Computed values

compound, space group, system, method, lowest ω_opt(Γ) (< 0 if imaginary) [cm-1], directionally averaged lattice thermal conductivity κL at 300 K [W/m-K], "κL (⊥ c, 300 K) [W/m-K]", lattice thermal conductivity parallel to c (300 K) [W/m-K], average lattice thermal conductivity of the isotopically pure crystal at 300 K [W/m-K]
antifluorite Li2Se, Fm-3m, +2% uniaxial strain along [111], PBEsol, 264.5, 9.314, 9.340, 9.260, 10.03